## a single Sb adatom on Rh(100)
transition-state theory on r2SCAN+rVV10 results
remark: this method missed its lab check on barriers; the program warned about an electronic state
k_hop per path along the easiest direction (T = 25 °C): 2.7e-06 s⁻¹
k_hop per path along the easiest direction (T = 100 °C): 0.011 s⁻¹
k_hop per path along the easiest direction (T = 250 °C): 150 s⁻¹
k_hop per path along the easiest direction (T = 400 °C): 29000 s⁻¹

## a single N adatom on Nb(110)
transition-state theory on RPBE with r2SCAN+rVV10's prefactor results
remark: the same calculation in r2SCAN+rVV10 missed its lab check on barriers
k_hop per path along the easiest direction (T = 25 °C): 2e-05 s⁻¹
k_hop per path along the easiest direction (T = 100 °C): 0.066 s⁻¹
k_hop per path along the easiest direction (T = 250 °C): 710 s⁻¹
k_hop per path along the easiest direction (T = 400 °C): 120000 s⁻¹

## single nickel adatom on tungsten (110) subjected to 3% in-plane biaxial compression
transition-state theory on PBEsol with r2SCAN+rVV10's prefactor results
remark: not checked against measurements
k_hop per path along the easiest direction (T = 25 °C): 3200 s⁻¹
k_hop per path along the easiest direction (T = 100 °C): 170000 s⁻¹
k_hop per path along the easiest direction (T = 250 °C): 1.7e+07 s⁻¹
k_hop per path along the easiest direction (T = 400 °C): 2.1e+08 s⁻¹

## isolated Co atom adsorbed on Ru(0001) covered by two pseudomorphic Pd overlayers
transition-state theory on RPBE with r2SCAN+rVV10's prefactor results
remark: not checked against measurements; the added element's arrangement is assumed
k_hop per path along the easiest direction (T = 25 °C): 2.5e+10 s⁻¹
k_hop per path along the easiest direction (T = 100 °C): 5.6e+10 s⁻¹

## Zn_1/α-Al₂O₃(0001) (adatom on the bare support)
transition-state theory on r2SCAN+rVV10 results
remark: this method missed its lab check on barriers; only a scale, as the barrier is under 3 kT
k_hop per path along the easiest direction (T = 100 °C): 1.9e+11 s⁻¹
k_hop per path along the easiest direction (T = 250 °C): 4.3e+11 s⁻¹
k_hop per path along the easiest direction (T = 400 °C): 6.8e+11 s⁻¹

## adsorbed Ag monomer on Pt(111) stretched biaxially by 1.5%
transition-state theory on PBEsol results
remark: not checked against measurements; only a scale, as the barrier is under 3 kT
k_hop per path along the easiest direction (T = 400 °C): 1.4e+11 s⁻¹

## single magnesium atom on the (0001) face of titanium
transition-state theory on RPBE with PBEsol's prefactor results
remark: the same calculation in r2SCAN+rVV10 missed its lab check on barriers; only a scale, as the barrier is under 3 kT
k_hop per path along the easiest direction (T = 25 °C): 7.7e+10 s⁻¹
k_hop per path along the easiest direction (T = 100 °C): 1.2e+11 s⁻¹
k_hop per path along the easiest direction (T = 250 °C): 2.1e+11 s⁻¹
k_hop per path along the easiest direction (T = 400 °C): 2.9e+11 s⁻¹

## adsorbed Ti monomer on Au(111) stretched biaxially by 1.5%
transition-state theory on PBEsol with r2SCAN+rVV10's prefactor results
remark: not checked against measurements
k_hop per path along the easiest direction (T = 25 °C): 5.2e+10 s⁻¹
k_hop per path along the easiest direction (T = 100 °C): 1.2e+11 s⁻¹

## O/TaC(100) (single adatom, bare surface)
transition-state theory on RPBE with r2SCAN+rVV10's prefactor results
remark: the same calculation in r2SCAN+rVV10 missed its lab check on barriers
k_hop per path along the easiest direction (T = 25 °C): 1.6e-11 s⁻¹
k_hop per path along the easiest direction (T = 100 °C): 8.2e-07 s⁻¹
k_hop per path along the easiest direction (T = 250 °C): 0.20 s⁻¹
k_hop per path along the easiest direction (T = 400 °C): 190 s⁻¹

## single tungsten adatom on Cu(111) whose surface layer is a quarter Ru
transition-state theory on r2SCAN+rVV10 results
remark: not checked against measurements; the adatom is metastable, as it's lower once it enters or rearranges the surface; the slab's magnetism may be an artefact; the added element's arrangement is assumed; the prefactor is assumed, and may be tenfold off
k_hop per path along the easiest direction (T = 25 °C): 6600 s⁻¹
k_hop per path along the easiest direction (T = 100 °C): 520000 s⁻¹
k_hop per path along the easiest direction (T = 250 °C): 8.4e+07 s⁻¹
k_hop per path along the easiest direction (T = 400 °C): 1.5e+09 s⁻¹

## Na/GaN(101̄0) (single adatom, bare surface)
transition-state theory on PBEsol results
remark: the same calculation in r2SCAN+rVV10 missed its lab check on barriers; the prefactor is assumed, and may be tenfold off
k_hop per path along the easiest direction (T = 25 °C): 1.3e+11 s⁻¹
k_hop per path along the easiest direction (T = 100 °C): 3.6e+11 s⁻¹

## a single V adatom on V(110)
transition-state theory on r2SCAN+rVV10 with PBEsol's prefactor results
remark: this method missed its lab check on barriers; functionals disagree on its spin; the slab's magnetism may be an artefact
k_hop per path along the easiest direction (T = 25 °C): 2.1e+10 s⁻¹
k_hop per path along the easiest direction (T = 100 °C): 5.5e+10 s⁻¹